{"formula": "amorphous Fe₄₁Co₂₈B₁₉P₁₂", "xc": "r2SCAN", "remark": "a learned potential made the glass", "gravimetric density [g cm⁻³]": 7.310, "energy of formation ΔE_f [eV/atom]": -0.093}
{"formula": "amorphous La₁₈.₁₈O₆₃.₆₄Si₁₈.₁₈", "case": "Nb_La", "xc": "HSE06", "remark": "this method failed its lab check; a learned potential made the glass", "σ of ε(+2/+1) − E_VBM over sites [eV]": 0.15, "σ of ε(+1/0) − E_VBM over sites [eV]": 0.19, "σ of ε(0/-1) − E_VBM over sites [eV]": 0.25}
{"formula": "amorphous B37H32C31 at 2.208 g/cm³", "xc": "r²SCAN+rVV10", "remark": "a learned potential made the glass; the glass is under strong stress", "glass-limit thermal conductivity at 300 K from Cahill's formula [W/(m·K)]": 2.0, "Cahill-Pohl minimum thermal conductivity at high temperature [W/(m·K)]": 4.3, "longitudinal elastic wave speed [km s⁻¹]": 12.0, "shear sound velocity [km s⁻¹]": 6.72}
{"formula": "amorphous Hf57Si24Mg19 oxide", "xc": "r²SCAN+rVV10", "remark": "a learned potential made the glass; this method failed its lab check; its conductivities tend to be low", "Allen–Feldman thermal conductivity κ_AF at T = 100 K [W/(m·K)]": 0.363, "Allen–Feldman thermal conductivity κ_AF at T = 150 K [W/(m·K)]": 0.508, "Allen–Feldman thermal conductivity κ_AF at T = 200 K [W/(m·K)]": 0.617, "Allen–Feldman thermal conductivity κ_AF at T = 250 K [W/(m·K)]": 0.696, "Allen–Feldman thermal conductivity κ_AF at T = 400 K [W/(m·K)]": 0.828, "Allen–Feldman thermal conductivity κ_AF at T = 500 K [W/(m·K)]": 0.870}
{"formula": "amorphous Si₀.₇₆Al₀.₂₄O₁.₅₄N₀.₂₃", "xc": "r²SCAN+rVV10", "remark": "a learned potential made the glass", "gravimetric density [g cm⁻³]": 2.474, "modulus of elasticity in tension [GPa]": 95.220, "average cation coordination": 4.009, "bond length (mean) [Å]": 1.671, "energy of formation ΔE_f [eV/atom]": -2.699}
{"formula": "amorphous Sn₁₀Te₉₀", "xc": "r²SCAN+rVV10", "remark": "a learned potential made the glass", "harmonic heat capacity at 100 K [J/(g K)]": 0.170, "harmonic heat capacity at 150 K [J/(g K)]": 0.184, "harmonic heat capacity at 200 K [J/(g K)]": 0.189, "harmonic heat capacity at 250 K [J/(g K)]": 0.192, "harmonic heat capacity at 300 K [J/(g K)]": 0.193, "harmonic heat capacity at 400 K [J/(g K)]": 0.195}
{"formula": "amorphous Ca₅₄Ti₂₁Zr₁₈Ni₇", "xc": "r2SCAN", "remark": "a learned potential made the glass; the alloy has partly unmixed; not converged", "thermopower S at T = 300 K [μV/K]": -0.3}
{"formula": "amorphous Ta₅₆Au₃₅Ti₉", "xc": "r2SCAN", "remark": "a learned potential made the glass; some cells are partly ordered; this method failed its lab check", "total thermal conductivity at 100 K [W/(m·K)]": 1.76, "total thermal conductivity at 150 K [W/(m·K)]": 2.50, "total thermal conductivity at 200 K [W/(m·K)]": 3.23, "total thermal conductivity at 250 K [W/(m·K)]": 3.95, "total thermal conductivity at 400 K [W/(m·K)]": 6.14, "total thermal conductivity at 500 K [W/(m·K)]": 7.62}